La2Ga2Se (space group R-3m, no. 166) / r2SCAN+rVV10 / interband ε2 (0.5 eV) 17 / interband ε2 (0.75 eV) 18 / interband ε2 (1 eV) 13 / interband ε2 (1.25 eV) 13 / interband ε2 (1.5 eV) 17 / interband ε2 (2 eV) 18
TiSiS (space group P4/nmm) / r2SCAN / reflectance (450 nm) 47 % / reflectance (550 nm) 47 % / reflectance (633 nm) 50 % / reflectance (650 nm) 51 %
AgCuCdSiTe4 (space group I-4, no. 82) / HSE06 / calculated least direct gap 1.17 eV / calculated band gap with spin-orbit coupling 0.94 eV / calculated least direct gap with spin-orbit coupling 0.94 eV
CaLaZnGe (space group F-43m, no. 216) / r2SCAN / wavelength (dip in reflectance) 650 nm / reflectance (dip in reflectance) 42 %
Ca2MgAu4Al3 (space group P-4m2, no. 115) / r2SCAN / colour CIELAB (L*) 88 / colour CIELAB (a*) 0.00 / colour CIELAB (b*) 1 / colour CIELAB (C*) 1
Hf3NbC2As2 (space group P3m1, no. 156) / r2SCAN (remark: metallic, and in good metals electrons carry most of the heat) / bulk over shear modulus 1.59 / longitudinal sound speed 5.68 km/s / transverse sound speed 3.32 km/s / mean sound speed 3.68 km/s / Debye temperature 441 K / minimum lattice thermal conductivity 1.1 W/(m K)
Bi2ZnZrO6 (space group R3, no. 146) / r2SCAN / nearest neighbours (Zr–O) 2.03 Å / nearest neighbours (Zn–O) 2.04 Å / nearest neighbours (Bi–O) 2.25 Å
ZrICl2 (space group Cmcm, no. 63) / r2SCAN+rVV10 / calculated band gap 0.17 eV
LaIrSbO (space group P4/nmm, no. 129), Mössbauer hyperfine parameters of 193Ir / r2SCAN / isomer shift against Ir metal (Ir) -1.02 mm/s
Sc3ZrGe2C2 (space group P3m1) / r2SCAN / calculated band gap 0.00 eV
CaMgAg4 (space group C2/m, no. 12) / r2SCAN / reflectance (450 nm) 65 % / reflectance (550 nm) 75 % / reflectance (633 nm) 79 % / reflectance (650 nm) 80 %
K2Na2CeO4 (space group C2/m, no. 12) / r2SCAN / distance to the next valence band 0.08 eV